Computed values

| crystal | space group | functional | result | lab value |
|---|---|---|---|---|
| SrPtGa₆ | P4/mmm | r2SCAN+rVV10 | theoretical density 7.60 g/cm^3; decomposition energy ΔEd (compound minus competing phases) -7 meV per atom; E_coh 3.84 eV per atom; N(EF) 0.25 per eV per atom | - |
| WSeBr₄ | P2₁ | r2SCAN+rVV10 | theoretical density 5.37 g/cm^3; decomposition energy ΔEd (compound minus competing phases) 12 meV per atom; E_coh 3.35 eV per atom | - |
| KBa₃SnSb | Pmc2₁ | r2SCAN+rVV10 | theoretical density 4.49 g/cm^3; decomposition energy ΔEd (compound minus competing phases) 34 meV per atom; E_coh 3.18 eV per atom | - |
| CuNi₄O₅ | C2/m | DFT (r2SCAN) | theoretical density 6.90 g/cm^3; decomposition energy ΔEd (compound minus competing phases) 44 meV per atom; E_coh 4.71 eV per atom | - |
| RuCu₂AlSi | P4/nmm | DFT (PBEsol) | theoretical density 7.68 g/cm^3; N(EF) 0.24 per eV per atom | - |
| HoCuS2 | Pnma | r2SCAN+rVV10 | theoretical density 6.05 g/cm^3; decomposition energy ΔEd (compound minus competing phases) 15 meV per atom | - |
| NaInSnTe₄ | I4̄ | r2SCAN+rVV10 | theoretical density 4.86 g/cm^3; decomposition energy ΔEd (compound minus competing phases) 35 meV per atom; E_coh 2.93 eV per atom | - |
| KMoAsO6 | P312 | DFT (r2SCAN) | theoretical density 3.88 g/cm^3; decomposition energy ΔEd (compound minus competing phases) 100 meV per atom; E_coh 4.69 eV per atom | - |
| SrCu₄Se₄ | P3̄m1 | DFT (r2SCAN) | theoretical density 6.05 g/cm^3; E_coh 3.60 eV per atom; N(EF) 0.121 per eV per atom | - |
| ScTe | Fm3̄m | DFT (r2SCAN) | theoretical density 5.62 g/cm^3; E_coh 4.41 eV per atom; N(EF) 0.749 per eV per atom | ScTe (hexagonal, P63/mmc): density = 5.65 g/cm³ (298 K) |
| Li3Au | Fm-3m | DFT (r2SCAN) | theoretical density 5.91 g/cm^3; decomposition energy ΔEd (compound minus competing phases) -7 meV per atom; E_coh 2.43 eV per atom; N(EF) 0.30 per eV per atom | - |
| La3Si3F2 | Cmcm | DFT (PBEsol) | theoretical density 5.54 g/cm^3; N(EF) 0.40 per eV per atom | - |
| LuHSe | P6̄m2 | DFT (r2SCAN) | theoretical density 9.07 g/cm^3; decomposition energy ΔEd (compound minus competing phases) -84 meV per atom; E_coh 4.61 eV per atom | - |
| LuCu₃Ga₂ | Cmmm | DFT (r2SCAN) | theoretical density 9.30 g/cm^3; decomposition energy ΔEd (compound minus competing phases) -10 meV per atom; E_coh 3.99 eV per atom; N(EF) 0.31 per eV per atom | - |
| Cd3SCl4 | P-3m1 | PBE+D3 | theoretical density 4.47 g/cm^3 | - |
| CsSn₂I₄Cl | I4/mcm | DFT (r2SCAN) | theoretical density 4.72 g/cm^3; decomposition energy ΔEd (compound minus competing phases) 35 meV per atom; E_coh 2.65 eV per atom | - |
| Ca2Au2Pb | P4/mbm | DFT (r2SCAN) | theoretical density 9.09 g/cm^3; decomposition energy ΔEd (compound minus competing phases) -14 meV per atom; E_coh 3.53 eV per atom; N(EF) 0.37 per eV per atom | - |
| BeBr2 | Ibam | r2SCAN+rVV10 | theoretical density 3.57 g/cm^3; decomposition energy ΔEd (compound minus competing phases) -1137 meV per atom; E_coh 3.42 eV per atom | density = 3.465 g/cm³ (orthorhombic, 298 K), cohesive energy = 220.1 kcal/mol |
| Co₂Ni₃B₄ | Immm | DFT (r2SCAN) | theoretical density 7.52 g/cm^3; decomposition energy ΔEd (compound minus competing phases) 110 meV per atom; E_coh 5.53 eV per atom; N(EF) 0.46 per eV per atom | - |
| PbZnGeO₄ | Cc | DFT (r2SCAN) | theoretical density 6.37 g/cm^3; decomposition energy ΔEd (compound minus competing phases) 0 meV per atom; E_coh 4.44 eV per atom | - |
| RaPb₂Bi₂Sb₂ | R3̄m | r2SCAN+rVV10 | theoretical density 8.37 g/cm^3; decomposition energy ΔEd (compound minus competing phases) 5 meV per atom; E_coh 3.03 eV per atom; N(EF) 0.03 per eV per atom | - |
| Zr5InSb2 | I4/mcm | r2SCAN+rVV10 | theoretical density 7.65 g/cm^3; decomposition energy ΔEd (compound minus competing phases) -26 meV per atom; E_coh 5.48 eV per atom; N(EF) 0.55 per eV per atom | - |
| YThSe₂ | R3̄m | DFT (r2SCAN) | theoretical density 7.93 g/cm^3; decomposition energy ΔEd (compound minus competing phases) 10 meV per atom; E_coh 5.64 eV per atom; N(EF) 0.59 per eV per atom | - |
| Ba₂AcNb₇O₁₇ | P2/m | DFT (r2SCAN) | theoretical density 6.40 g/cm^3; decomposition energy ΔEd (compound minus competing phases) 37 meV per atom; N(EF) 0.16 per eV per atom | - |